Calculated properties

r²SCAN + SOC run on HfSnSi2O7 (C2), electrons finished: Seebeck coefficient (1e+18 cm⁻³ doping, 600 K) = -632 μV/K, Seebeck coefficient (1e+19 cm⁻³ doping, 600 K) = -435 μV/K, Seebeck coefficient (1e+20 cm⁻³ doping, 600 K) = -242 μV/K, Seebeck coefficient (1e+21 cm⁻³ doping, 600 K) = -87 μV/K